Ga3Al2N3Bi2 [R3m, #160]
functional: MACE-MPA-0 (machine-learned potential)
cell volume per atom: 18.5 Å^3/atom